Compound, Symmetry, Case, Functional, Remark, Work function [eV]
SnCuO2, P4mm, "2D sheet, 4 layers", PBE+D3(BJ), doubtful, 4.9
Ag2GaSn, P-6m2, "(11-20) surface, 4.8 Å film", r²SCAN, -, 4.4
W2MoS6, -, "Bi_W (site 1 of 2) in a sheet, 25% Bi", HSE03, -, 5.6
(001)-oriented MnP-type PtGe surface, Pnma, 6.1 Å film, PBEsol, -, 4.7
HfSeTe, -, 2D sheet, WC, doubtful, 4.8
(001)-oriented Ni2GeSi surface, P21, 13.7 Å film, PBE, -, 4.6
(010)-oriented TiAs2 surface, Pnnm, 16.4 Å film, r²SCAN, -, 4.9
TiGeSi, C2/c, "(001) surface, 4.4 Å film", PBEsol, -, 4.0
BiNbC2, R3m, "2D sheet, 4 layers", PBE, doubtful, 5.6
TaTi2Se6, -, "P_Se (next to 3 Ti) in a sheet, 8.33% P", LDA, -, 5.4
Cr2AlAs, P21, "(100) surface, 14.0 Å film", PBEsol, -, 4.3
(11-20)-oriented YTaC2 surface, R-3m, 4.9 Å film, PBE, -, 3.5
(10-10)-oriented Zr2CN surface, R-3m, 3.8 Å film, LDA, -, 3.0
(100)-oriented Pd2GeSi surface, Pmn21, 3.5 Å film, PBEsol, -, 4.8
(010)-oriented Ga2Al3 surface, C2/m, 10.3 Å film, PBE, -, 4.1
(100)-oriented YRu2Si2 surface, I4/mmm, 8.3 Å film, PBEsol, -, 4.5
MoPb2, P6222, "(0001) surface, 10.1 Å film", LDA, -, 4.0
(10-10)-oriented Hf2CN surface, P-3m1, 8.2 Å film, LDA, -, 3.0
(100)-oriented AgCuNiSn surface, Pmn21, 8.9 Å film, PBE, -, 4.4
PbS, -, "V_Pb^{0} in a sheet, 36-atom cell", LDA, -, 4.9
(10-10)-oriented NiAs-type SnCu surface, -, 14.3 Å film, LDA, -, 4.4
(11-20)-oriented PtCoO2 surface, R-3m, 8.6 Å film, WC, -, 4.7
(110)-oriented AgY surface, Pm-3m, 15.2 Å film, WC, -, 3.4
BeFeNiSi, -, "(110)-oriented slab, about 8 Å thick, with Mg for the outermost Be", PBEsol, -, 3.7